Formula  Space group  System  Theory  Remark  Result
fcc Rh Σ3(112)[1-10] symmetrical tilt grain boundary with Ni solute  -  one solute per 0.71 nm² of boundary area  GGA-PBEsol  only its sign in r2SCAN was checked against measurements  Rice-Wang change in the work of separation per solute atom (negative if embrittling) (solute left where the cleavage finds it) 0.03 eV
amorphous In-Zn-O with In:Zn = 1:2  -  O atom (neighbours Zn at 1.99 Å (which has 3 O), Zn at 2.01 Å (4 O), In at 2.14 Å (5 O), In at 2.19 Å (6 O); 3.48 Å from the defect) at an O vacancy (charge +2; the missing O was bonded to 2 In and 1 Zn; nearest metals In at 2.1 Å, Zn at 2.2 Å, In at 2.3 Å, Zn at 2.6 Å and Zn at 3.2 Å), 1 eV line broadening, absolute energy scale set by the measured peak of ZnO  LAK with a full core hole on r2SCAN geometries  such values missed their lab check; a learned potential made the glass  onset of the O K-edge absorption (where the cross-section reaches 0.25 Mb) 531.31 eV; centroid of the O K-edge absorption (over 528 to 548 eV) 538.44 eV; peak energy of the O K-edge absorption (1st of 5 peaks) 532.6 eV; peak energy of the O K-edge absorption (2nd of 5 peaks) 533.9 eV; peak energy of the O K-edge absorption (3rd of 5 peaks) 536.9 eV; peak energy of the O K-edge absorption (4th of 5 peaks) 540.4 eV
second transition state in the aqueous cleavage of the B-O bond of B(OH)2-OPO(OH)2 (a cluster model of borophosphosilicate glass) by H3PO4  -  3 further explicit waters, etchant at 1 mol/L, associative path; at this point: H transfer  B3LYP-D4/C-PCM  -  B-O distance (bond to the leaving group) 1.500 Å; magnitude of the imaginary frequency 495 cm-1
the transition state of the gas-phase ligand exchange Ir(acac)(cod) + TiCl4 → Ir(cod)Cl + Ti(acac)Cl3  -  singlet path, step 1 of 2; acac: acetylacetonate, cod: 1,5-cyclooctadiene  ωB97X-D3(BJ)  -  Ti-O distance (bond that the reaction forms) 1.95 Å; Ti-O Mayer bond order (bond that the reaction forms) 0.54
the reaction H2* → 2 H* on Ru/Si-terminated CsCl-type RuSi(110) precovered with 14.4 Si per nm²  -  0.97 nm² cell  harmonic transition-state theory on r2SCAN+rVV10//rev-vdW-DF2  the same calculation in rev-vdW-DF2 missed its lab check on clean surfaces' barriers; the surface itself rearranges  log10 of the backward rate constant in s⁻¹ (300 °C, per site at unit coverages) 2.9
monoclinic HfO2  -  As(O), threefold-coordinated O site, charge state +5, As relaxed off-site into an interstitial–vacancy-like configuration, free-carrier scattering neglected, defect concentration 1×10²⁰ cm⁻³, directionally averaged  HSE06 (partly with r2SCAN force constants) + T-matrix and Boltzmann transport  the same calculation in r2SCAN missed its lab check on dopants that give free carriers; the defect's scattering is probably a little low; the host's anharmonic force constants fit less well than usual  lattice thermal conductivity at 300 K (free paths limited by boundaries to 20 nm) 3.97 W/(m K); lattice thermal conductivity at 300 K (free paths limited by boundaries to 100 nm) 5.49 W/(m K); lattice thermal conductivity at 300 K (free paths limited by boundaries to 1000 nm) 7.43 W/(m K)
β-N4Si3  -  C(Si)–Ge(Si), overall spin moment 0 μB when the defect charge is -2, 1 μB when it is -3, metastable arrangement when it is -2  DD-r2SCAN  one charge is never the lowest (negative U); one vibration describes it poorly; from an extrapolated curve; such values missed their lab check  Huang Rhys factor (charge -3, from the geometry of charge -2) 60
bare Pt(111)  -  surface Pt atom (bonded to 9 Pt, and to Cl of the adsorbate; level with the adsorbate-free surface's top heavy atom; one of 4 alike) beside the adsorbed product of the step BCl3 → BCl2* + Cl*, coverage 0.94 per nm²  r2SCAN on r2SCAN+rVV10 geometries  the program warned about the relaxation's electronic state; the product may have lower forms  Bader charge of Pt (ground state) 0.04 e; Bader charge of Pt (with the core hole, counting its charge) 0.09 e; range of the initial-state Pt 4f7/2 shifts over the like atoms (highest less lowest) 0.12 eV
zinc-blende GaP  F-43m  interstitial Sb, in the lowest form on its migration path  r²SCAN  a rival form or path lies close; not checked against measurements  lowest principal value of the elastic dipole (positive if it expands the crystal) (charge -1, Fermi level at the valence band top) 16.0 eV; middle principal value of the elastic dipole (positive if it expands the crystal) (charge -1, Fermi level at the valence band top) 18.8 eV; highest principal value of the elastic dipole (positive if it expands the crystal) (charge -1, Fermi level at the valence band top) 27.1 eV
Zn solute at the Σ9 (111)/(-1-15)[1-10] asymmetric tilt GB in fcc Cu  -  one solute per 1.00 nm² of boundary area  RPBE  the same calculation in r2SCAN missed its lab check  segregation energy from a substitutional site in bulk Cu (negative if bound) (most stable site) -0.11 eV
amorphous In-Ga-Zn-O (In:Ga:Zn = 1:2:1)  -  O atom (bonded to 3 Ga; 3.22 Å from the defect) at interstitial H (charge -1; as H on metal; nearest metals Ga at 1.6 Å, Ga at 2.7 Å, Ga at 2.9 Å, Zn at 3.2 Å and Zn at 3.4 Å)  LAK on r2SCAN geometries  such values missed their lab check; a learned potential made the glass; usually not the lowest form at this charge  quadrupole coupling C_Q of ¹⁷O 5.43 MHz
diamond cubic Si  #227  Au(Si)–Ga(Si), charge +1, spin 1/2, about Cs symmetry, nucleus: Au with 3 Si at 2.42 to 2.44 Å and 1 Ga at 2.64 Å, part of the defect, 2.42 Å from the atom with the most spin  HSE  transition-metal guests' couplings missed their lab check  principal ¹⁹⁷Au hyperfine value (smallest in size) -12.3 MHz; principal ¹⁹⁷Au hyperfine value (middle in size) -60.5 MHz; principal ¹⁹⁷Au hyperfine value (largest in size) -66.6 MHz; core-polarization part of the isotropic ¹⁹⁷Au hyperfine coupling -2.64 MHz
bare Ir(111) surface  -  ordered monolayer of the carboxylic acid C13H26O2 (R-COOH → RCOO* + ½ H2, R = dodecyl), 5.24 molecules/nm², 1 per cell  optB88-vdW on rev-vdW-DF2 geometries  not checked against measurements; a thicker slab probably binds a little more strongly  reaction energy per molecule (from the uncoated surface and the gas, negative if favourable) -2.10 eV
wurtzite GaN  -  B(Ga)–Be(i), charge 0, C1 but nearly Cs symmetry, local vibrational mode: the 11th highest of 13, in a phonon gap  r²SCAN  -  share of the mode's kinetic energy (on the defect's Be) 0.23; share of the mode's kinetic energy (on an N 1.52 Å from the defect's B, the higher in share of 2 such) 0.21; share of the mode's kinetic energy (on an N 1.52 Å from the defect's B, the lower in share of 2 such) 0.20; share of the mode's kinetic energy (on the defect's B) 0.11; share of the mode's kinetic energy (on an N 1.43 Å from the defect's B) 0.05; angle of the motion from the c axis (for the defect's Be) 90 degrees
amorphous In-Zn-O with In:Zn = 1:3  -  Zn atom (bonded to 4 O; 3.08 Å from the defect) at interstitial H (charge +1; as a hydroxyl; nearest metals Zn at 2.3 Å, Zn at 2.5 Å, In at 2.8 Å, In at 2.8 Å and In at 3.0 Å)  r²SCAN  such values missed their lab check; a learned potential made the glass; includes a lasting rearrangement of the glass; the sign means little, as η is near 1  quadrupole coupling C_Q of ⁶⁷Zn 34.8 MHz; field-gradient asymmetry η 0.95
ZnO (P63mc) with Mo on 6.25% of the Zn sites (2.6×10²¹ cm⁻³)  -  periodic array of neutral dopants, at the undoped r2SCAN lattice, site symmetry m, no spin-orbit coupling  LAK on r2SCAN geometries  not checked against measurements; another form is close in energy, and other methods may prefer it  shift on doping of the lowest level into which the conduction band edge splits (majority spin) -0.374 eV; spectral weight of the lowest level into which the conduction band edge splits (majority spin) 12 %; shift on doping of the second-lowest level into which the conduction band edge splits (majority spin) -0.111 eV; spectral weight of the second-lowest level into which the conduction band edge splits (majority spin) 75 %
step SiH3CH3* → SiH2CH3* + H* on EtCp-precovered CoSi(100) (Co/Si termination, 1.9 EtCp nm⁻²)  -  A = 1.56 nm²  harmonic transition-state theory on r2SCAN+rVV10//rev-vdW-DF2  the same calculation in rev-vdW-DF2 missed its lab check on clean surfaces' barriers; the slab's lower magnetic state isn't used  log10 of the backward rate constant in s⁻¹ (300 °C, per site at unit coverages) 8.6; log10 of the reaction probability per collision from the gas (300 °C, if the layer doesn't block it) 0.0
monoclinic ZrO2  P21/c  Cl on O's site next to N on O's site, charge -1, spin 1/2, on the O site with 4 Zr at a mean 2.21 Å and the O site with 3 Zr at a mean 2.09 Å, about C1 symmetry, nucleus: Zr with 7 O at 2.04 to 2.31 Å, 3.27 Å from the atom with the most spin  DD-PBE0 on HSE06 geometries  hardly checked against measurements for such a metal; much of the isotropic part may be the PAW potential's error; the isotropic part is numerically unsure by about 3 MHz; the orbital term is left out, and may be large; the isotropic part lacks core polarization  isotropic ⁹¹Zr hyperfine coupling a 4.50 MHz
hafnium zirconium oxide HfZrO4  #7  Sc(Hf)–H(i), polar orthorhombic phase, Hf and Zr in alternate (001) planes, charge 0, atom: Sc with 7 O at 2.10 to 2.27 Å and 1 H at 2.37 Å, part of the defect  PBEsol ΔSCF on r2SCAN geometries  such values missed their lab check, which had only other elements  core-level Sc 2p binding-energy shift (relative to Sc on Hf's site at charge -1) 0.18 eV
gas-phase dissociative electron attachment e⁻ + V(NtBu)H3 → V(NtBu)H2 + H⁻  -  -  PBE0-D3(BJ)//ωB97X-D3(BJ)  not checked against measurements; the double hybrid and the other functionals disagree  thermochemical threshold energy at 0 K 1.56 eV
Al-Sc compound Al3Sc  #221  random substitution of aluminum by nickel, c = 12.0/100 per lattice site, or 16% relative to Al sites only  GGA-PBEsol  -  typical distance from Ni to the nearest Ni 2.92 Å; typical distance from Ni to the nearest Sc 2.79 Å; typical distance from Ni to the nearest Al 2.64 Å; typical distance from Sc to the nearest Sc 3.96 Å; typical distance from Sc to the nearest Al 2.79 Å; typical distance from Al to the nearest Al 2.74 Å
As monovacancy near the interface of Al2O3-capped, Ga-terminated GaAs(001)  -  distance into GaAs from interface 1 of 1.7 Å, interface 1 being the upper (001) face of GaAs with cation termination, against Al2O3, neighbours 4 Ga  HISS  one site in one model; the defect moves or rebonds away from this site; includes a wider rearrangement of the stack; not converged with the cell's size; the same calculation in HSE06 missed its lab check  effective correlation energy U (charge -1) 0.63 eV; effective correlation energy U (charge -2) -1.09 eV
α-cristobalite SiO2(101) with 4.9 single silanols per nm²  -  band of the antisymmetric C-H stretch of CH3 bonded to Si (4 modes per cell) at the reacting site after the step O-H* + SiMe3(NEt2) → O-SiMe2(NEt2)* + CH4, 1.6 nm² cell  r2SCAN+rVV10  the product may have lower forms  mean length of the stretching bonds 1.094 Å; Cartesian force constant between the bond's two atoms (along the bond) 30.2 eV/Å²
diffusion of the interstitial C along the coincidence interface of Si-terminated CoSi2(111) with β-Si3N4(0001)  -  4:1 supercell match, relative rotation 0°, with the strain (-1.2% and -1.2%) applied to Si3N4  GGA-PBEsol  the same calculation in r2SCAN missed its lab check; an idealized interface; the defect's lowest form includes an antisite, and might come apart; some host atoms leave their sites in the lowest form; depends on the coverage, as the cell is narrow  segregation energy from the same defect in bulk CoSi2 (negative if bound) -0.64 eV
the reaction WOI3* → WI3* + O* on W(110)  -  -  harmonic transition-state theory on optB88-vdW//rev-vdW-DF2  the same calculation in rev-vdW-DF2 missed its lab check on barriers; further bonds break past the saddle  log10 of the forward rate constant in s⁻¹ (200 °C) 10.7; log10 of the forward rate constant in s⁻¹ (300 °C) 11.1; log10 of the forward rate constant in s⁻¹ (400 °C) 11.3
magnesium oxide MgO  #225  Pd(Mg), charge state 0, 2 unpaired spins, defect concentration 1e20 cm⁻³  PBEsol (partly with r2SCAN force constants) + T-matrix and Boltzmann transport  the same calculation in r2SCAN missed its lab check; leaves out scattering by the defect's spin or reorientation  mean phonon-defect scattering rate from the mass change alone (2 THz) 1.8 ns⁻¹; mean phonon-defect scattering rate from the mass change alone (3 THz) 20 ns⁻¹; mean phonon-defect scattering rate from the mass change alone (4 THz) 260 ns⁻¹; mean phonon-defect scattering rate from the mass change alone (6 THz) 74 ns⁻¹; mean phonon-defect scattering rate from the mass change alone (8 THz) 27 ns⁻¹; mean phonon-defect scattering rate from the mass change alone (12 THz) 19 ns⁻¹
gaseous AlHPh  -  name: hydrido(phenyl)aluminium  binary-encounter-Bethe (BEB) theory on G0W0 levels//ωB97X-D3(BJ)  this method missed its lab check  peak total electron-impact ionization cross section 18.2 Å²
amorphous In-Ga-Zn oxide (In:Ga:Zn = 1:1:2)  -  mean spectrum of 8 random O atoms, defect-free, quenched sample 5, 1 eV broadening, energy scale calibrated to ZnO's measured peak  r2SCAN with a full core hole  such values missed their lab check; a learned potential made the glass  onset of the O K-edge absorption (where the cross-section reaches 0.25 Mb) 532.28 eV; centroid of the O K-edge absorption (over 528 to 548 eV) 538.50 eV; peak energy of the O K-edge absorption (the only peak) 534.8 eV
amorphous In-Ga-O with In:Ga = 1:1  -  Ga atom (bonded to 4 O; 3.51 Å from the defect) at an O vacancy with one H 2.4 Å away (charge -1; as H on metal; the missing O was bonded to 1 In and 2 Ga; the metals nearest to the vacant site are Ga at 1.3 Å, In at 1.9 Å, Ga at 2.2 Å, Ga at 3.6 Å and In at 3.6 Å)  r²SCAN  not checked against measurements; a learned potential made the glass; metals trap two of the electrons, and in HSE06 such forms are almost never as stable as charge +1; without the cell's charged background, about 0.2 eV higher per unit of positive charge; with the core hole its sign may differ  initial-state Ga 1s binding-energy shift (relative to its element's mean in the defect-free film) 0.17 eV; initial-state Ga 1s binding-energy shift (relative to the same atom without the defect) 0.19 eV
amorphous Ga-Zn-O with Ga:Zn = 2:1  -  Zn atom (bonded to 4 O; 3.99 Å from the defect) at interstitial H (charge +1; as a hydroxyl; nearest metals Ga at 2.3 Å, Zn at 2.4 Å, Ga at 2.5 Å, Ga at 2.5 Å and Zn at 2.6 Å)  HSE06 on r2SCAN geometries  such values missed their lab check; a learned potential made the glass  quadrupole coupling C_Q of ⁶⁷Zn -25.7 MHz
Zn2SnO4 (P4122) with Ta on 6.25% of the Sn sites (7.7×10²⁰ cm⁻³)  -  periodic array of neutral dopants, at the undoped r2SCAN lattice, no spin-orbit coupling  TASK on r2SCAN geometries  the same calculation in HSE06 missed its lab check  Fermi level above the valence band edge 3.808 eV; rise of the absorption edge 0.907 eV; optical effective mass of the electrons 0.426 m_e; unscreened plasma energy 1.58 eV
upper-layer-shifted SnSSe/SnSe2 bilayer, 1/6 of the long diagonal from AbC CaB, with SnSSe on top ordered Se-Sn-S from the bottom  -  heterostructure strained to a common lattice, labels start at the bottom plane, capital letters mark anions, AbC AbC stacking sits at 1/3  r2SCAN+rVV10  not checked against measurements  energy relative to AbC AbC stacking 51.60 meV per unit cell; interlayer spacing between the facing atomic planes 3.575 Å; electrostatic potential step (vacuum above minus below) -296.8 mV